rhombohedral Ga7Te10 [R32], Pt_Te center (site 3 of 5), 1 in 20 / r2SCAN+SOC (remark: doubtful: it includes the strain energy of another functional's geometry) / energy of substitution 1.12 eV
SrRh6As4 [P-6m2] / HSE12s / electronic DOS in a window of about ±0.4 eV centered on the Fermi energy 0.359 states/eV per atom
SrLaPt2P2 [P-3m1] / r²SCAN / formation enthalpy -1.41 eV per atom
ceria (CeO2) [Fm-3m], (111) facet, 15.6 Å film / HSE06 / surface energy per unit area 0.78 J/m2; vs experimental value: CeO2 (Fm-3m): mean surface energy = 1.16 J/m² (surface enthalpy, anhydrous surface, averaged over facets, calorimetry on nanoparticles)
Ag3CuAl2 [P3m1], Zn substituting for Al (site 2 of 2), 1 in 8 / PET-OMat-S (machine-learned potential) / energy of substitution -0.02 eV
tetragonal Fe6GaAl [P4/mmm], Ni_Fe center (next to 4 Al and 8 Fe), 16.7% Ni / HSE06 / electronic DOS in a window of about ±0.4 eV centered on the Fermi energy 0.369 states/eV per atom / spin polarisation near the Fermi level -30.65 % / net spin magnetic moment per cell 14.6 μ_B / maximum site-projected spin moment 3.092 μ_B
tetragonal La4HfAs5 [I4] / PET-OMat-S (machine-learned potential) / B0 66 GPa
hexagonal ScZrCu4Ga2 [P-6m2], Sc_Ga× center, 32-atom cell, from the pure elements / PBEsol / defect formation enthalpy ΔHf 1.29 eV